First-principles data

Crystal & Case & Functional & Remark & Result \\
\hline
bare C54-TiSi2(001) & C atom (bonded to O and Co, and to 2 Si and Ti of the surface) of intact adsorbed CoCp(CO)2, coverage 0.64 per nm² & r²SCAN+rVV10 & the thin slab distorts; the surface is metastable, as it has a lower form; at best metastable, as a reacted form is lower; a bond of the surface opens & r(C-O) 1.49 Å; r(C-Co) 1.96 Å; shortest C–Si bond length to the surface 1.88 Å; maximum C–Si bond distance to the substrate 2.07 Å; C–Ti bond length to the surface 2.12 Å; height h above the top non-H atom of the adsorbate-free slab 0.9 Å \\
clean Cu(111) & C atom (in C5O5W; bonded to O and W; one of 3 alike) of reacted W(CO)6 (split into C5O5W (on Cu) and CO (on Cu)), at a coverage of 1.14/nm² & r²SCAN+rVV10 & other products may be lower & r(C-O) 1.15 Å; r(C-W) 2.06 Å; height h above the top non-H atom of the adsorbate-free slab 2.8 Å \\
bare Co(0001) & C atom (in C5O5W; bonded to O and W, and to 3 Co of the surface) of reacted W(CO)6 (split into C5O5W (on Co) and CO (on Co)), coverage 1.19 per nm² & r²SCAN+rVV10 & other products may be lower & r(C-O) 1.22 Å; r(C-W) 2.16 Å; shortest C–Co bond length to the surface 2.00 Å; maximum C–Co bond distance to the substrate 2.27 Å; height h above the top non-H atom of the adsorbate-free slab 1.7 Å \\
am-HfO$_2$ with a surface OH concentration of 6.7 per nm² & C atom (bonded to O, and to Hf of the surface) of intact adsorbed CO, at a coverage of 0.84/nm² & r²SCAN+rVV10 & one small patch, and a learned potential made the glass & r(C-O) 1.13 Å; C–Hf bond length to the surface 2.58 Å; height h above the top non-H atom of the adsorbate-free slab -1.5 Å \\